Calculated properties

When a single gas-phase pair of neutral Rh and Ta atoms (lowest electronic state found, spin-unrestricted) is calculated with scalar-relativistic r2SCAN, the ⟨S²⟩ at 0.35 Å is 2.00, the ⟨S²⟩ at 0.4 Å is 0.77, the ⟨S²⟩ at 0.45 Å is 6.02, the ⟨S²⟩ at 0.5 Å is 6.00, the ⟨S²⟩ at 0.6 Å is 6.00 and the ⟨S²⟩ at 0.7 Å is 6.00.